First-principles data

According to an optimally tuned hybrid (PBE-based, with a spin-orbit correction), ZnO has a calculated energy difference ΔEg between the smallest direct and fundamental band gaps using the optimally tuned (OT) hybrid of 0.00 eV.
According to an optimally tuned hybrid (PBE-based, with a spin-orbit correction), Ca2MgWO6 (space group P21/c) has a calculated energy difference ΔEg between the smallest direct and fundamental band gaps using the optimally tuned (OT) hybrid of 0.05 eV.
At the an optimally tuned hybrid (PBE-based, with a spin-orbit correction) level, MgGa2Te4 (space group I-4) shows a calculated energy difference ΔEg between the smallest direct and fundamental band gaps using the optimally tuned (OT) hybrid of 0.26 eV.
At the an optimally tuned hybrid (PBE-based, with a spin-orbit correction) level, La3BiO6 (space group R-3) shows a calculated energy difference ΔEg between the smallest direct and fundamental band gaps using the optimally tuned (OT) hybrid of 0.07 eV.
According to an optimally tuned hybrid (PBE-based, with a spin-orbit correction), HfSi2O6 (space group C2/c) has a calculated energy difference ΔEg between the smallest direct and fundamental band gaps using the optimally tuned (OT) hybrid of 0.06 eV.
According to an optimally tuned hybrid (PBE-based), Ca4Al6O13 (space group I-43m) has a calculated energy difference ΔEg between the smallest direct and fundamental band gaps using the optimally tuned (OT) hybrid of 0.02 eV, a tuned fraction of short-range exact exchange of 30.7 % and a Wannier spread Ω of the orbital used for tuning of 1.14 Å².
According to an optimally tuned hybrid (PBE-based, with a spin-orbit correction), SbAsS3 (space group P21/c) has a calculated energy difference ΔEg between the smallest direct and fundamental band gaps using the optimally tuned (OT) hybrid of 0.21 eV.
According to an optimally tuned hybrid (PBE-based, with a spin-orbit correction), Ag3Cu3P2S8 (space group P1) has a calculated energy difference ΔEg between the smallest direct and fundamental band gaps using the optimally tuned (OT) hybrid of 0.16 eV.
According to an optimally tuned hybrid (PBE-based, with a spin-orbit correction), Sr3Hf2O7 (space group Ccce) has a calculated energy difference ΔEg between the smallest direct and fundamental band gaps using the optimally tuned (OT) hybrid of 0.00 eV.
At the an optimally tuned hybrid (PBE-based, with a spin-orbit correction) level, Cs3AcF6 (space group P21/c) shows a calculated energy difference ΔEg between the smallest direct and fundamental band gaps using the optimally tuned (OT) hybrid of 0.00 eV.
According to an optimally tuned hybrid (PBE-based, with a spin-orbit correction), PbTi4(PO4)6 (space group R-3) has a calculated energy difference ΔEg between the smallest direct and fundamental band gaps using the optimally tuned (OT) hybrid of 0.01 eV.
According to an optimally tuned hybrid (PBE-based, with a spin-orbit correction), SrMgAsF (space group P4/nmm) has a calculated energy difference ΔEg between the smallest direct and fundamental band gaps using the optimally tuned (OT) hybrid of 0.00 eV.
According to an optimally tuned hybrid (PBE-based, with a spin-orbit correction), Al7Ge8SbO28 (space group P1) has a calculated energy difference ΔEg between the smallest direct and fundamental band gaps using the optimally tuned (OT) hybrid of 0.19 eV.
At the an optimally tuned hybrid (PBE-based, with a spin-orbit correction) level, Sr2CdAs2 (space group Cmc21) shows a calculated energy difference ΔEg between the smallest direct and fundamental band gaps using the optimally tuned (OT) hybrid of 0.00 eV.
At the an optimally tuned hybrid (PBE-based, with a spin-orbit correction) level, BiBO3 (space group P21/c) shows a calculated energy difference ΔEg between the smallest direct and fundamental band gaps using the optimally tuned (OT) hybrid of 0.09 eV.
According to an optimally tuned hybrid (PBE-based), delta-Al(OH)3 has a calculated energy difference ΔEg between the smallest direct and fundamental band gaps using the optimally tuned (OT) hybrid of 0.03 eV, a tuned fraction of short-range exact exchange of 38.6 % and a Wannier spread Ω of the orbital used for tuning of 0.79 Å².
According to an optimally tuned hybrid (PBE-based, with a spin-orbit correction), HgCdS2 (space group P-4m2) has a calculated energy difference ΔEg between the smallest direct and fundamental band gaps using the optimally tuned (OT) hybrid of 0.00 eV.
According to an optimally tuned hybrid (PBE-based, with a spin-orbit correction), LaGaTe2 (space group P21/m) has a calculated energy difference ΔEg between the smallest direct and fundamental band gaps using the optimally tuned (OT) hybrid of 0.05 eV.
According to an optimally tuned hybrid (PBE-based, with a spin-orbit correction), Cu2AlBO4 (space group I-4) has a calculated energy difference ΔEg between the smallest direct and fundamental band gaps using the optimally tuned (OT) hybrid of 0.15 eV.
According to an optimally tuned hybrid (PBE-based, with a spin-orbit correction), AgZnGaS3 (space group Cm) has a calculated energy difference ΔEg between the smallest direct and fundamental band gaps using the optimally tuned (OT) hybrid of 0.04 eV.
According to an optimally tuned hybrid (PBE-based, with a spin-orbit correction), InAl2As3 (space group Cc) has a calculated energy difference ΔEg between the smallest direct and fundamental band gaps using the optimally tuned (OT) hybrid of 0.00 eV.
According to an optimally tuned hybrid (PBE-based, with a spin-orbit correction), CuAlSnS4 (space group Imma) has a calculated energy difference ΔEg between the smallest direct and fundamental band gaps using the optimally tuned (OT) hybrid of 0.06 eV.
According to an optimally tuned hybrid (PBE-based, with a spin-orbit correction), TlTaBr3Cl3 (space group R3m) has a calculated energy difference ΔEg between the smallest direct and fundamental band gaps using the optimally tuned (OT) hybrid of 0.00 eV.
At the an optimally tuned hybrid (PBE-based) level, CaAl2P2 (space group P63/mmc) shows a calculated energy difference ΔEg between the smallest direct and fundamental band gaps using the optimally tuned (OT) hybrid of 1.60 eV, a tuned fraction of short-range exact exchange of 24.6 % and a Wannier spread Ω of the orbital used for tuning of 3.07 Å².